Relaxed structures from a DFT study of these cases:
- a Ge dangling bond (backed by two Ge and one Si) with N in place of the Ge near the interface of SiO2 on relaxed Si0.25Ge0.75(001)
- a Ge dangling bond (backed by two Ge and one Si) near the interface of SiO2 on relaxed Si0.25Ge0.75(001)

They can include metastable forms and reference structures, such as a clean host or a free molecule. Learned potentials proposed many of the starting structures, and made any amorphous part.

A periodic cell (Ge69H3NO72Si66, charge -1, net moment 1 μB), relaxed in HSE06:
211
Lattice="11.2212 0 0 0 11.2212 0 0.0683 0.5976 30.4881" pbc="T T T"
O 10.506 5.467 0.223
O 11.169 0.29 0.4
O 5.36 9.276 0.428
O 3.577 11.106 0.423
Ge 6.674 1.158 0.51
Si 4.703 4.899 0.703
N 1.264 7.192 0.661
Si 0.989 1.469 0.83
Si 6.641 6.376 0.755
Si 10.124 10.323 0.828
Si 9.543 4.406 0.956
Ge 2.595 6.006 1.573
Si 5.827 8.357 1.706
Si 2.771 0.337 1.808
Ge 0.2 8.434 1.757
Ge 5.606 2.958 1.869
Ge 8.342 0.129 2.018
Ge 11.018 2.985 2.129
Ge 8.238 5.708 2.366
Ge 4.147 7.229 3.142
Ge 1.428 4.448 3.239
Ge 1.572 9.911 3.205
Ge 4.16 1.599 3.301
Ge 9.855 7.248 3.348
Ge 7.01 9.791 3.304
Ge 9.676 1.537 3.513
Ge 6.919 4.147 3.587
Si 2.776 3.013 4.679
Ge 5.447 5.73 4.699
Ge 11.208 5.75 4.733
Si 2.889 8.586 4.707
Ge 5.562 11.294 4.66
Ge 11.228 11.254 4.663
Si 8.457 8.569 4.771
Si 8.391 2.906 4.96
Ge 1.404 1.548 6.039
Si 4.114 4.34 6.128
Ge 7 7.13 6.061
Ge 1.432 7.194 6.082
Si 4.2 9.949 6.113
Si 9.824 9.932 6.131
Ge 6.965 1.458 6.173
Si 9.821 4.351 6.16
Ge 5.549 2.948 7.51
Ge 11.222 2.939 7.5
Ge 8.409 5.739 7.517
Ge 2.78 5.75 7.53
Ge 5.608 8.57 7.487
Ge 11.22 8.563 7.528
Ge 8.444 11.313 7.547
Ge 2.815 11.358 7.49
Ge 7.018 4.315 8.947
Ge 4.196 7.178 8.934
Ge 4.17 1.558 8.968
Ge 9.82 1.555 8.956
Ge 1.402 4.322 8.959
Ge 9.788 7.166 8.96
Ge 7.026 9.921 8.961
Ge 1.43 9.954 8.96
Si 8.448 2.957 10.345
Ge 5.587 5.741 10.343
Si 2.819 2.976 10.366
Ge 11.184 5.714 10.359
Si 2.839 8.572 10.357
Si 8.41 8.566 10.363
Ge 5.615 11.361 10.361
Ge 11.228 11.36 10.381
Ge 7.063 1.584 11.75
Si 9.797 4.316 11.749
Si 4.191 4.352 11.731
Ge 1.429 7.138 11.714
Ge 7.007 7.167 11.748
Si 4.222 9.948 11.726
Si 9.788 9.944 11.703
Ge 1.447 1.593 11.774
Ge 5.642 3.045 13.124
Ge 8.413 5.72 13.125
Ge 11.168 8.534 13.053
Ge 2.899 11.37 13.132
Ge 8.471 11.354 13.145
Ge 11.227 3.002 13.188
Ge 2.812 5.708 13.168
Ge 5.575 8.571 13.172
Ge 1.38 9.938 14.399
Ge 9.825 7.1 14.537
Ge 4.338 1.598 14.556
Ge 9.831 1.585 14.6
Ge 4.121 7.182 14.612
Ge 7.083 9.924 14.565
Ge 1.436 4.343 14.697
Ge 6.988 4.448 14.653
Si 2.646 8.585 15.912
Si 8.521 8.551 15.931
Ge 0.086 11.345 15.924
Si 2.88 2.873 16.009
Si 8.426 3.007 15.954
Ge 5.769 11.379 15.995
Ge 11.238 5.83 16.11
Ge 5.572 5.926 16.11
Ge 3.771 10.368 17.001
Si 2.048 0.863 17.093
Si 10.321 9.541 17.132
Si 4.272 4.295 17.331
Si 0.822 7.835 17.277
Si 7.237 1.569 17.356
Ge 9.909 4.199 17.436
Si 7.069 7.402 17.407
H 10.925 3.155 17.928
O 8.423 0.956 18.347
O 7.766 6.289 18.353
Si 5.544 2.683 18.513
O 3.324 5.076 18.464
O 6.511 8.558 18.45
H 3.96 10.011 18.475
O 9.939 10.027 18.666
O 1.872 0.816 18.756
O 4.38 1.584 18.89
O 1.012 7.673 18.927
Si 8.885 5.477 19.181
Si 9.034 11.133 19.424
O 0.922 5.171 19.608
Si 2.968 1.574 19.676
Si 2.425 4.614 19.727
O 2.344 3.036 19.837
O 9.958 6.548 19.773
O 6.1 3.222 19.935
Si 6.679 9.166 19.944
Si 0.335 6.635 19.971
O 7.742 10.374 20.049
O 8.136 4.784 20.444
O 9.952 0.677 20.549
O 5.238 9.705 20.485
Si 6.691 4.287 20.974
O 7.158 8.004 20.98
O 3.269 0.988 21.133
O 3.029 5.131 21.12
O 5.623 5.496 21.084
O 3.946 7.543 21.229
O 0.676 6.993 21.501
Si 4.227 6.02 21.688
Si 4.431 9.006 21.714
Si 10.623 11.564 22.007
O 3.161 9.866 22.201
O 10.184 10.033 22.224
O 1.022 11.569 22.163
O 6.879 3.525 22.367
Si 2.624 11.396 22.358
Si 6.97 8.024 22.592
O 5.537 8.748 22.894
O 10.04 1.335 23.146
Si 0.494 6.823 23.094
O 7.066 6.534 23.186
O 4.205 5.894 23.295
O 8.131 8.861 23.282
O 11.09 5.405 23.548
Si 9.687 9.156 23.465
O 10.64 7.891 23.604
O 3.178 0.711 23.778
O 1.909 7.036 23.835
Si 6.637 3.118 23.903
O 5.3 2.24 24.056
O 7.85 2.172 24.359
Si 9.439 1.99 24.509
Si 3.216 6.355 24.495
Si 7.252 5.962 24.695
O 10.101 3.421 24.791
O 6.567 4.494 24.764
O 9.756 9.961 24.816
Si 4.158 1.43 24.857
Si 10.261 5.013 24.89
O 8.83 5.771 24.962
O 2.84 5.059 25.363
O 3.967 7.44 25.414
O 3.271 2.502 25.663
O 6.57 7.053 25.691
O 9.707 1.078 25.815
O 4.82 11.627 25.931
O 0.643 10.815 26.124
Si 10.247 10.799 26.057
O 11.101 5.426 26.207
Si 3.296 3.923 26.412
Si 5.223 7.644 26.417
O 5.242 9.21 26.833
O 4.744 4.243 27.037
Si 4.543 10.635 27.2
O 2.936 10.535 27.336
O 9.679 10.058 27.373
Si 1.452 11.11 27.5
O 2.295 3.875 27.652
O 1.316 1.469 27.766
Si 10.896 5.3 27.816
O 5.036 6.763 27.754
O 9.365 5.758 28.099
O 11.059 3.727 28.241
O 6.905 4.886 28.232
Si 5.323 5.222 28.184
Si 1.245 2.936 28.42
O 0.754 6.23 28.62
O 5.071 11.189 28.637
O 0.705 10.315 28.686
Si 10.406 9.743 28.786
Si 8.12 5.513 29.094
O 10.537 8.22 29.24
O 4.619 4.991 29.61
H 7.421 2.287 29.737
O 7.535 6.877 29.781
Si 0.294 7.117 29.943
O 9.511 10.499 29.888
O 1.622 2.81 29.975
O 8.601 4.465 30.251
Si 5.109 11.332 30.281
